Simulation summary

formula	space group	case	functional	remark	result
MoN	P6$_3$/mmc	-1.5% biaxial strain in the (11-20) plane	DFT (r2SCAN)	doubtful	E$_{strain}$ 11.08 meV per atom
Li$_2$Si$_3$O$_7$	Pbcm	-0.8% uniaxial strain along [100]	rigid-ion Morse (force field)	-	E$_{strain}$ 0.194 meV per atom; σ (uniaxial, tension positive) -0.656 GPa